First-principles data

formula, space group, functional, result
Sr₃PtCu, No. 11, r²SCAN, electric field gradient V_zz at Pt -14.2 ×10²¹ V/m²; Pt-site field-gradient asymmetry parameter 0.71
AcOsAl₄Si₂, No. 123, r²SCAN, electric field gradient V_zz at Os -3.75 ×10²¹ V/m²; Os-site field-gradient asymmetry parameter 0.00; Os quadrupolar coupling magnitude 78.0 MHz; highest Os NQR frequency 39.0 MHz